DFT results

With DFT-HSE06, we obtain for Cd1 Ge1 Mg1 (space group #216) (remark: doubtful: it includes the strain energy of another functional's geometry) an energy of mixing ΔE_mix (reference states: Mg2Ge and Cd2Ge, both in space group Fm-3m) of -17.62 meV/atom.